Simulation summary

DFT-LDA gives a (112̄0) slab of ordered Mg₀.₂₅Cd₀.₂₅Zn₀.₅O [P3m1] (8.2 Å film) an ionization energy of 6.10 eV.

MACE-MPA-0+D3(BJ) (machine-learned potential) gives In3Ga9TeSe2S9 [P31m] a B_0 of 33 GPa.

optB88-vdW predicts that rock-salt TiN [Fm-3m] has a DOS within ~0.4 eV of E_F of 0.426 states/eV per atom.

r2SCAN+D3(BJ) gives a neutral S monovacancy (next to 3 W) in S4 V1 W1 [P6̄m2] (24-atom cell) a DOS within ~0.4 eV of E_F of 0.212 states/eV per atom, a spin polarisation of the electronic states near the Fermi level of -47.60 %, a net spin magnetic moment per cell of 3.832 μ_B and a highest spin magnetic moment among all atomic sites of 1.001 μ_B.